cubic Co12Pt17 (space group I-43m) was studied in r²SCAN, where its modulus of rigidity (G) equals 58 GPa and its Young's modulus (Y) equals 160 GPa.
Within r²SCAN, hexagonal Al3VN4 (space group P63/mmc) is found to have a modulus of rigidity (G) of 254 GPa and a Young's modulus (Y) of 591 GPa.
monoclinic AlMo3Si2ON8H3 (space group Cm) was studied in r2SCAN+D4, where its modulus of rigidity (G) equals 67 GPa and its Young's modulus (Y) equals 172 GPa.
Within r²SCAN, triclinic Ba15GdMnSc15O40 (space group P1) is found to have a modulus of rigidity (G) of 52 GPa and a Young's modulus (Y) of 135 GPa.
Within r²SCAN, tetragonal Pb4LaTe5 (space group I4/mmm) is found to have a modulus of rigidity (G) of 10 GPa and a Young's modulus (Y) of 28 GPa.
Within r²SCAN, CsInSe (space group Cmcm) is found to have a modulus of rigidity (G) of 7 GPa and a Young's modulus (Y) of 19 GPa.
orthorhombic MnCo (space group Cmmm) was studied in r²SCAN, where its modulus of rigidity (G) equals 92 GPa and its Young's modulus (Y) equals 226 GPa.
Within r²SCAN, rhombohedral Ce2Ta2C3 (space group R-3m) is found to have a modulus of rigidity (G) of 45 GPa and a Young's modulus (Y) of 119 GPa.
monoclinic LiBiO2(OH)2 (space group Pm) was studied in r2SCAN+D4, where its modulus of rigidity (G) equals 28 GPa and its Young's modulus (Y) equals 72 GPa.
trigonal Hf6N7 (space group P-3m1) was studied in r²SCAN, where its modulus of rigidity (G) equals 121 GPa and its Young's modulus (Y) equals 314 GPa.
Within r²SCAN, monoclinic Lu7HfV8O24 (space group Pm) is found to have a modulus of rigidity (G) of 79 GPa and a Young's modulus (Y) of 211 GPa.
orthorhombic CuInPb2 (space group Ccce) was studied in r²SCAN, where its modulus of rigidity (G) equals 16 GPa and its Young's modulus (Y) equals 42 GPa.
Rb4NaTiWO3F9 (space group Pm) was studied in r²SCAN, where its modulus of rigidity (G) equals 16 GPa and its Young's modulus (Y) equals 42 GPa.
triclinic HgSbTeF7 (space group P-1) was studied in r2SCAN+rVV10, where its modulus of rigidity (G) equals 6 GPa and its Young's modulus (Y) equals 17 GPa.
RuTeS (space group P213) was studied in r2SCAN+rVV10, where its modulus of rigidity (G) equals 100 GPa and its Young's modulus (Y) equals 244 GPa.
Within r²SCAN, rhombohedral Mn3Co2As5 (space group R-3m) is found to have a modulus of rigidity (G) of 54 GPa and a Young's modulus (Y) of 139 GPa.
chalcopyrite-type ZnSiP2 was studied in r2SCAN+rVV10, where its modulus of rigidity (G) equals 60 GPa and its Young's modulus (Y) equals 149 GPa.
Within r²SCAN, triclinic Tl3Ta24S16 (space group P-1) is found to have a modulus of rigidity (G) of 38 GPa and a Young's modulus (Y) of 97 GPa.
tetragonal Nb3Rh (space group P4/mmm) was studied in r²SCAN, where its modulus of rigidity (G) equals 59 GPa and its Young's modulus (Y) equals 162 GPa.
Within r²SCAN, GdMg11AlSi11O36 (space group Pm) is found to have a modulus of rigidity (G) of 120 GPa and a Young's modulus (Y) of 304 GPa.
orthorhombic NdTa2O6F (space group Imma) was studied in r2SCAN+rVV10, where its modulus of rigidity (G) equals 99 GPa and its Young's modulus (Y) equals 245 GPa.
Within r²SCAN, monoclinic PaBeAl3C4 (space group Cm) is found to have a modulus of rigidity (G) of 94 GPa and a Young's modulus (Y) of 239 GPa.
orthorhombic Ni24Ru3OsZn4 (space group Cmmm) was studied in r²SCAN, where its modulus of rigidity (G) equals 104 GPa and its Young's modulus (Y) equals 271 GPa.
Within r2SCAN+rVV10, trigonal Bi2In13Se21 (space group P-3) is found to have a modulus of rigidity (G) of 22 GPa and a Young's modulus (Y) of 56 GPa.